| compound | space group | theory | remark | ΔEf [eV/atom] | experiment |
|---|---|---|---|---|---|
| RuSe2 | Pa-3 | mBEEF | doubtful: it includes the strain energy of another functional's geometry | -0.42 | formation enthalpy -38.6 kcal/mol (298 K) |